First-principles data

Task: estimate the scalar-relativistic CCSD(T) result for a two-atom system of uncharged F and Ne in free space (most stable electronic state found, E = 0 for the dissociated atoms) (remark: not checked against measurements).
Answer: two-body interaction energy at 0.7 Å separation 74.23 eV, two-body interaction energy at 0.8 Å separation 45.37 eV, two-body interaction energy at 0.9 Å separation 30.14 eV, two-body interaction energy at 1 Å separation 21.97 eV, two-body interaction energy at 1.1 Å separation 15.54 eV and two-body interaction energy at 1.2 Å separation 9.772 eV

Task: estimate the PBE0-D3(BJ)//ωB97X-D3(BJ) result for the gas-phase dissociative ionization e⁻ + GaBr3(SMe2) → GaBr2(SMe2) + Br⁺ + 2 e⁻ (remark: not checked against measurements).
Answer: thermochemical reaction threshold ΔE(0 K) 15.48 eV

Task: estimate the DFT-HSE06 result for the B_S defect in 2H-tungsten disulfide (P63/mmc, No. 194).
Answer: maximum stable charge state, q_max 0.00 e and lowest stable charge state -1 e

Q: What does harmonic transition-state theory on rev-vdW-DF2 give for *AlH3Br → *AlH2Br + *H on Al3Ti(110) (Al-terminated) (remark: this method missed its lab check on barriers)?
A: The log10(k_1/s⁻¹), forward step, T = 200 °C is 12.6, the log10(k_1/s⁻¹), forward step, T = 300 °C is 12.7, the log10(k_1/s⁻¹), forward step, T = 400 °C is 12.9 and the log10 of the reverse rate constant in s⁻¹ at 300 °C, per site at unit coverages is 12.1.